Calculated properties

With r²SCAN, we obtain for InSb (F-43m) with Si replacing 1.56% of the In atoms (2.3×10²⁰ cm⁻³) (non-SOC calculation, ordered array of charge-neutral dopants, undoped r2SCAN+rVV10 cell parameters) (remark: not checked against measurements) an E_F relative to the CB edge (undoped host, rigid bands, equal number of added electrons) of 0.842 eV and a N(E_F) of the undoped host with rigid bands filled to the same electron concentration of 1.9e+21 per eV per cm³.
With HISS, we obtain for C on O's site with added H near the interface of amorphous Al2O3 on β-Ga2O3(-201) (3.4 Å inside β-phase Ga₂O₃ from interface #1) (remark: one site in one model; includes a wider rearrangement of the stack; an unsure charge correction; its depth differs with its charge; the passivant doesn't stay bonded at the defect; not checked against measurements) a passivation reaction energy (negative if exothermic) exchanging atoms with H2 molecules (Fermi level at mid-gap of β-Ga2O3) of -0.49 eV.
With PBEsol, we obtain for an ordered alloy with Se substituting for 1 of 16 W atoms in tungsten (W) [Im-3m] (charge-neutral W₁₅Se cell with Pm-3m symmetry, uniaxial tensile loading along [100], all other stress components relaxed to zero) (remark: not checked against measurements; earlier instabilities weren't tested) a theoretical tensile strength, taken at the first true-stress peak of 25.1 GPa, an engineering tensile strain at peak stress of 13.4 % and an ideal tensile strength change (σ_alloy − σ_host)/σ_host of -15.8 %.
With LC-ωPBE-D3(BJ)/SMD//B3LYP-D4, we obtain for the aqueous cleavage of the W-O bond of WO2(OH)-OWO2OH (a cluster model of WO3) by water (6 further explicit waters, in pure water, hydrolysis) (remark: this method missed its lab check; includes the metal's uptake of water; the metal may hold too few waters; forms with a further bridge, which can be much lower, were left out) a free energy of the pre-reaction complex with respect to the isolated reactants at 25 °C of -78.9 kJ mol⁻¹, a transition-state Gibbs energy with respect to the separated reactants (W–O scission, 25 °C) of -27.7 kJ mol⁻¹ and a ΔG_PC relative to isolated reactants (T = 25 °C) of -42.0 kJ mol⁻¹.
With r2SCAN+rVV10, we obtain for a single Zn adatom on the Rh(111) surface (remark: this method missed its lab check on metal adatoms; the slab's magnetism may be an artefact) an adsorption energy referenced to the isolated gas-phase atom (negative if bound) of -2.099 eV.
Calculations on the reaction Te (adatom) + Sb (top layer) → Te (top layer) + Sb (adatom) (an adatom's exchange into the top layer) on bare GaSb(110) (surface supercell of 1.58 nm²) with HSE06-D3(BJ)//r2SCAN+rVV10 (remark: not checked against measurements) yield an E_a of 0.67 eV and an activation energy of the reverse reaction of 0.94 eV.
Calculations on an O interstitial near the HfO₂/GaN(0001) interface (3.3 Å into the GaN from interface 1, the Ga face, (0001), of GaN against HfO2, bonded to 4 Ga at charge +2, bonded to 2 Ga + 1 N at charge 0) with r²SCAN (remark: one site in one model; shallow levels aren't counted; includes a wider rearrangement of the stack; the defect moves or rebonds away from this site) yield a preferred charge state in the p-type limit (Fermi level at the GaN VBM) of 2 e and a lowest-energy charge state with the Fermi level at the GaN CBM of 0.00 e.
Calculations on an N atom (in C8H21N2Si; bonded to H, C and Si; donating an H bond to O) of reacted SiH2(NHtBu)2 (split into C8H21N2Si (on Cu and O) and OH (with O from the slab, with no bond to the surface)) on bare Cu2O(111) (coverage 0.81 per nm²) with HSE06 ΔSCF on r2SCAN+rVV10 geometries (remark: not checked against measurements; another termination may be more stable; the surface is metastable, as it has a lower form; includes a rearrangement of the slab; other products may be lower) yield a core-level N 1s binding-energy shift (relative to N bonded to H, C and Si in gaseous SiH2(NHtBu)2) of 0.10 eV.
With HSE06+rVV10 on r2SCAN+rVV10 geometries, we obtain for one Ga atom on suspended single-layer 1H-MoTe₂ with one O substituting for Te on the upper side (adsorbed from above, 63-atom sheet supercell) a highest occupied eigenvalue aligned to the electrostatic vacuum potential on the atom's side of -4.70 eV and an energy of the lowest unoccupied state referenced to the atom-side vacuum level of -3.81 eV.
With HISS, we obtain for a Si vacancy with added 3 H near the interface of SiO2 on the polar faces of 4H-SiC (0.7 Å into the 4H-SiC from interface 1, the Si face, (0001), of 4H-SiC against SiO2) (remark: one site in one model; the same calculation in HSE06 missed its lab check) a 0/-1 CTL referenced to the 4H-SiC VBM of 2.07 eV.
Calculations on P-4m2 GaAlAs₂ with 3.4×10²⁰ Cd atoms/cm³ occupying 3.12% of the Ga positions (atomically ordered alloy, neutral dopants on a regular lattice, r2SCAN cell of the dopant-free crystal, SOC off) with r²SCAN (remark: not checked against measurements) yield an E_V − E_F of 0.114 eV and a depth of the Fermi level below the CBM of 1.522 eV.
Calculations on the band of the bend of GeH bonded to three Si (2 modes per cell) at the reacting site before the step Cl* + H* → HCl(g) (at two neighbouring top atoms (Ge-Cl and Ge-H)) on otherwise H-covered Si(111) (1.2 nm² cell) with rev-vdW-DF2 (remark: not checked against measurements) yield an infrared intensity per cell for polarization perpendicular to the surface of 0.0 km/mol.
Calculations on a Cl atom (in Cl5W; bonded to W, and to Al of the surface; Cl-W 2.87 Å, Cl-surface Al 2.23 Å) of reacted WCl6 (split into Cl5OW (with O from the slab, on Al) and Cl (on Al)) on bare α-Al2O3(0001) (coverage 0.73 per nm²) with PBEsol ΔSCF on r2SCAN+rVV10 geometries (remark: not checked against measurements; other products may be lower) yield a Cl 2p3/2 core-level shift (CLS) from the line of Cl bound to W in gas-phase WCl₆ of -1.84 eV.
With rev-vdW-DF2 on r2SCAN+rVV10 geometries, we obtain for the reaction Si-H + HBr → Si-Br + H2 of one molecule with one Si-H bond in hydrogenated amorphous silicon-carbon alloy (a-SiC:H) with 42 at.% H (model composition Si₄₀C₄₄H₆₀) (scissile bond 1.49 Å, one site picked for a low-lying TS, Si reaction center bound to 1 H and 3 C, departing H bound to 1 Si) (remark: not checked against measurements; the glass is a bond-switching model) an initial-state energy (molecule next to the bond) referenced to the free gas and the bare glass of 0.04 eV.
Calculations on a germanium–fluorine defect pair (Ge(Si)–F(C)) in 4H-silicon carbide [P6₃mc] (4H polytype, charge 0, spin 1/2, on the hexagonal site of Si and the quasi-cubic site of C, about C1 symmetry, nucleus: C with 4 Si at 1.83 to 1.89 Å, 1.83 Å from the atom with the most spin) with r2SCAN on HSE06 geometries yield a net unpaired spin inside the atomic Voronoi polyhedron of 0.030 electrons.
With PBEsol on HSE06 geometries, we obtain for an O vacancy (charge 0; 2.3 Å into the amorphous SiO2 from the Si0.5Ge0.5/SiO2 interface at the channel's upper face; nearest its centre are Si at 1.2 Å, Si at 1.4 Å and O at 2.2 Å) in a stack of HfO₂/SiO₂/Si₀.₅Ge₀.₅(001) (channel strained to Si) (remark: atoms' shifts narrowly missed their lab check; one small model of the interface; the alloy is an ordered stand-in) an initial-state contribution to the defect-induced Si 2p binding-energy shift of an atom 1.2 Å from the defect's center of -0.12 eV, an initial-state contribution to the defect-induced Si 2p binding-energy shift of an atom 1.4 Å from the defect's center of -0.09 eV, an initial-state contribution to the defect-induced O 1s binding-energy shift of an atom 2.2 Å from the defect's center of 0.01 eV, an initial-state ΔBE(O 1s) due to the defect (single atom, lower ΔBE of 2 site types 2.3 Å from defect center) of 0.02 eV, a change in O 1s binding energy on introducing the defect (initial-state model, 2-atom average for the higher-valued of 2 kinds of site 2.3 Å from the defect centre) of 0.11 eV and an initial-state contribution to the defect-induced O 1s binding-energy shift of an atom 2.6 Å from the defect's center of -0.08 eV.